Calculated properties

formula	system	theory	remark	result
gas-phase reaction COF2 → CF2 + O	-	CCSD(T)//PBE0-D3(BJ)	not checked against measurements	DH_298 (bond dissociation enthalpy) 648.9 kJ/mol
gas-phase reaction La(iPr)3 → LaH(iPr)2 + propene	-	transition-state theory on r2SCAN-D4//PBE0-D3(BJ)	not checked against measurements; the saddle lies below the separated products	log10 of the high-pressure-limit rate constant in s⁻¹ at 200 °C 5.8; log10 of the high-pressure-limit rate constant in s⁻¹ at 300 °C 7.2; log10 of the high-pressure-limit rate constant in s⁻¹ at 400 °C 8.1
clean (111) surface of copper	reaction HfCp(NMe2)3 → C11H22HfN3* + H* (by C-H scission; HfCp(NMe2)3 = (cyclopentadienyl)tris(dimethylamido)hafnium) at a full inhibitor layer of acetylacetone (enol) (bound by Hacac → C5H7O2* + ½ H2; 2.7 per nm²), supercell area 1.48 nm², p_gas = 10 Pa	transition-state theory on rev-vdW-DF2//r2SCAN+rVV10	not checked against measurements; a product has no bond to the surface, and might desorb; the inhibitors move aside, over an unknown barrier; with estimated vibrations	log10 of the backward rate constant (s⁻¹) at 250 °C 9.3
amorphous Si3N4 with 4.3 NH2 and 4.3 NH per nm²	tetrakis(dimethylamido)hafnium adsorbed on a full inhibitor layer of trichloro(propyl)silane (bound by Si(nPr)Cl3 + H* → SiC3H7Cl2* + HCl; 2.6 per nm²), 1.16 nm² cell	r2SCAN+rVV10	one patch of a glass that a learned potential made; the slab has a lower form	shortest hydrogen–chlorine distance, from the molecule to an inhibitor 2.69 Å; Δz of the precursor's Hf from the undisturbed layer's top heavy atom, positive above it 1.5 Å; net molecular charge in the adsorbed state (Bader partitioning) 0.01 e
an isolated pair of neutral Zr and Mo atoms	lowest electronic state found, head-on collision, by centre-of-mass energy	scalar-relativistic CCSD(T)	not checked against measurements; less sure, as one determinant describes the pair poorly	r_min at 1 eV 1.690 Å; r_min at 3 eV 1.629 Å
thermal ALD of NiSi2 on Si-terminated NiSi2(111) from Ni(dmap)2, then SiH3CH3	doses: 10 Pa for 2 s then 100 Pa for 10 s, with 5 s purges, dmap: 1-dimethylamino-2-propoxide	a mean-field microkinetic model on r2SCAN+rVV10//rev-vdW-DF2 (worse than guessing on published processes)	this model missed its lab check; growth from the precursor alone may be false; the model has no sink for the precursor's carbon, so any that stays limits growth; saturation is unsure, as dense layers rebuild the surface; no growth of NiSi2, with solid SiO2 favoured; that may be false, as this functional puts deposition too far uphill	net number of Ni atoms deposited per unit area per cycle at 100 °C 0.00 atoms/nm²; net number of Si atoms deposited per unit area per cycle at 100 °C 0.00 atoms/nm²; net number of Ni atoms deposited per unit area per cycle at 400 °C 0.00 atoms/nm²; net number of Si atoms deposited per unit area per cycle at 400 °C 0.00 atoms/nm²
alpha-GaN	Fe–vacancy defect pair (Fe_Ga–V_N), charge +3, spin 5/2, about C3v symmetry, nucleus: Ga with 4 N at 1.93 to 2.08 Å, 4.41 Å from the atom with the most spin	DD-PBE0 on HSE06 geometries	the isotropic part lacks core polarization	gallium-69 contact hyperfine constant 9.69 MHz; axial hyperfine coupling constant b of ⁶⁹Ga (with A∥ = a + 2b) 2.20 MHz
amorphous HfO2 with 6.7 OH per nm²	methoxo(methyl)bis(methylcyclopentadienyl)hafnium adsorbed, 1.19 nm² cell	transition-state theory on r2SCAN+rVV10	not checked against measurements; one patch of a glass that a learned potential made	molecular desorption activation energy from the local Arrhenius slope at 250 °C 1.46 eV; log10 of the pre-exponential factor for molecular desorption in s⁻¹ at 250 °C 19.3; log10 k_des (k_des in s⁻¹) for desorption of the intact molecule at 150 °C 1.9; log10 k_des (k_des in s⁻¹) for desorption of the intact molecule at 250 °C 5.3; log10 k_des (k_des in s⁻¹) for desorption of the intact molecule at 350 °C 7.5; log10 k_des (k_des in s⁻¹) for desorption of the intact molecule at 450 °C 9.1